Simulation summary

r2SCAN+D3 predicts that amorphous arsenic-selenium-sulfur (22 at.% As, 65.5 at.% Se and 12.5 at.% S) (remark: a learned potential made the glass) has a formation energy of 0.0241 eV/atom.
DFT-r2SCAN predicts that a-In₂₁.₅Zn₁₅.₁Al₆.₅O₅₇ (remark: a learned potential made the glass) has a zero-frequency dielectric constant of 14.9.
DFT-r2SCAN predicts that a-Si₂₁.₈Ca₁₀.₅Zr₅.₃O₅₈.₁N₄.₄ (remark: a learned potential made the glass) has a zero-frequency dielectric constant of 9.02.
r2SCAN+D3 predicts that amorphous Ge18Ga13Se52.4Te16.6 (remark: a learned potential made the glass) has a formation energy of -0.245 eV/atom.
r2SCAN+rVV10 predicts that a-Si₂₅.₇Zr₇.₇O₆₆.₇ (remark: a learned potential made the glass) has a material density of 2.885 g/cm³, a Young's modulus of 70.6 GPa, an average cation coordination of 4.35, a mean bond distance of 1.746 Å and a formation energy of -3.10 eV/atom.
r2SCAN+rVV10 predicts that a-C:H (95 at.% C and 5 at.% H, mass density 2.406 g cm⁻³) (remark: a learned potential made the glass) has a Young's modulus of 310 GPa, a mean coordination of 3.12, a mean bond distance of 1.433 Å, a formation energy of 0.541 eV/atom and a P of 3.9 GPa.
DFT-r2SCAN predicts that a-Ta₁₃.₈Zr₁₁.₃La₇.₁O₆₇.₈ (remark: a learned potential made the glass) has a zero-frequency dielectric constant of 23.3.
r2SCAN with HSE06's shift predicts that amorphous germanium-arsenic-tellurium-selenium (23 at.% Ge, 18 at.% As, 18 at.% Te and 41 at.% Se) (remark: a learned potential made the glass; this method failed a lab check: Tauc gap, between like materials) has a calculated Tauc optical gap of 1.15 eV.
DFT-HSE06 predicts that amorphous Si42Sr29Y29 oxide (remark: a learned potential made the glass) has a calculated Eg including tail states of 5.40 eV.
r2SCAN with HSE06's shift gives amorphous germanium-antimony-selenium (37 at.% Ge, 29 at.% Sb and 34 at.% Se) (remark: a learned potential made the glass) a n at 1550 nm of 4.460.
r2SCAN with HSE06's shift predicts that a-Si₂₄.₈B₁₅.₂O₃₅.₄N₂₄.₆ (remark: a learned potential made the glass) has a calculated Tauc optical gap of 5.00 eV and a n at 633 nm of 1.674.
r2SCAN+rVV10 gives a-Al₂₁.₈Ba₁₀.₁Si₆.₅Zr₂O₅₉.₇ (remark: a learned potential made the glass) a material density of 3.738 g/cm³, a Young's modulus of 71.1 GPa, an average cation coordination of 5.02, a mean bond distance of 2.156 Å and a formation energy of -3.25 eV/atom.
DFT-r2SCAN predicts that amorphous germanium-arsenic-selenium (26 at.% Ge, 15 at.% As and 59 at.% Se) (remark: a learned potential made the glass) has a zero-frequency dielectric constant of 9.64.
DFT-r2SCAN predicts that a-Ti₂₀.₁Zr₁₀.₂Ta₂.₆O₆₇.₁ (remark: a learned potential made the glass) has a zero-frequency dielectric constant of 27.6.
r2SCAN+D3 predicts that amorphous antimony-selenium-sulfur (20 at.% Sb, 48 at.% Se and 32 at.% S) (remark: a learned potential made the glass) has a calculated Eg excluding tail states of 0.99 eV.
r2SCAN+rVV10 predicts that amorphous Al36Hf36Si28 oxide (remark: a learned potential made the glass) has a material density of 5.398 g/cm³, a Young's modulus of 122 GPa, an average cation coordination of 5.03, a mean bond distance of 1.903 Å and a formation energy of -3.31 eV/atom.
r2SCAN with HSE06's shift predicts that amorphous germanium-tellurium (18 at.% Ge and 82 at.% Te) (remark: a learned potential made the glass; this method failed a lab check: Tauc gap, between like materials) has a calculated Tauc optical gap of 0.605 eV.
r2SCAN+rVV10 gives a-Y₁₂.₂Al₁₀.₄Zr₉.₆Ti₄.₈O₆₂.₉ (remark: a learned potential made the glass) a material density of 4.661 g/cm³, a Young's modulus of 129 GPa, an average cation coordination of 5.90, a mean bond distance of 2.109 Å and a formation energy of -3.58 eV/atom.
DFT-r2SCAN predicts that a-Si:H (55 at.% Si and 45 at.% H, mass density 1.691 g cm⁻³) (remark: a learned potential made the glass) has a zero-frequency dielectric constant of 7.88.
DFT-r2SCAN predicts that iron-tantalum-phosphorus metallic glass (75 at.% Fe, 7 at.% Ta and 18 at.% P) (remark: a learned potential made the glass) has a material density of 8.150 g/cm³, a mean coordination of 12.3, a mean bond distance of 2.594 Å and a formation energy of -0.103 eV/atom.
r2SCAN+rVV10 gives a-Hf₁₉.₃Si₁₄O₆₆.₇ (remark: a learned potential made the glass) a material density of 6.282 g/cm³, a Young's modulus of 110 GPa, an average cation coordination of 5.21, a mean bond distance of 1.943 Å and a formation energy of -3.36 eV/atom.
r2SCAN+rVV10 gives amorphous antimony-tellurium-selenium (22 at.% Sb, 49 at.% Te and 29 at.% Se) (remark: a learned potential made the glass) a material density of 5.556 g/cm³, a Young's modulus of 18.7 GPa, a mean coordination of 2.43, a mean bond distance of 2.757 Å and a formation energy of -0.0162 eV/atom.
DFT-r2SCAN gives amorphous Zr36La26Si26Ti12 oxide (remark: a learned potential made the glass) a zero-frequency dielectric constant of 17.7.
r2SCAN with HSE06's shift predicts that a-Si₂₂.₁Ge₉.₅Na₃.₅O₆₄.₉ (remark: a learned potential made the glass) has a calculated Tauc optical gap of 5.51 eV and a n at 633 nm of 1.536.
r2SCAN with HSE06's shift predicts that a-Ga₁₆.₁Sn₁₃.₄Zn₉.₈O₆₀.₇ (remark: a learned potential made the glass) has a n at 633 nm of 1.989.
r2SCAN with HSE06's shift predicts that a-Hf₁₉.₆La₈.₄Nb₅.₇O₆₆.₂ (remark: a learned potential made the glass) has a calculated Tauc optical gap of 4.55 eV and a n at 633 nm of 2.094.
r2SCAN+rVV10 predicts that amorphous Ti51Al27Nb22 oxide (remark: a learned potential made the glass) has a material density of 4.023 g/cm³, a Young's modulus of 122 GPa, an average cation coordination of 5.41, a mean bond distance of 1.921 Å and a formation energy of -3.16 eV/atom.
r2SCAN+rVV10 predicts that a-Sn₁₈.₇In₁₃.₄Zn₅.₂O₆₂.₇ (remark: a learned potential made the glass) has a material density of 6.677 g/cm³, a Young's modulus of 119 GPa, an average cation coordination of 5.64, a mean bond distance of 2.097 Å and a formation energy of -1.76 eV/atom.
DFT-r2SCAN predicts that amorphous Ge40Te34Se26 (remark: a learned potential made the glass) has a zero-frequency dielectric constant of 20.7.
r2SCAN+rVV10 gives a-Hf₂₈Si₉.₈O₃₅.₅N₂₆.₇ (remark: a learned potential made the glass) a material density of 8.293 g/cm³, a Young's modulus of 162 GPa, an average cation coordination of 5.46, a mean bond distance of 2.054 Å and a formation energy of -2.62 eV/atom.
r2SCAN with HSE06's shift predicts that amorphous germanium-silicon-tellurium (32 at.% Ge, 33 at.% Si and 35 at.% Te) (remark: a learned potential made the glass) has a n at 1550 nm of 4.176.
r2SCAN with HSE06's shift gives amorphous germanium-tellurium-selenium (15 at.% Ge, 59 at.% Te and 26 at.% Se) (remark: a learned potential made the glass; this method failed a lab check: Tauc gap, between like materials) a calculated Tauc optical gap of 0.773 eV.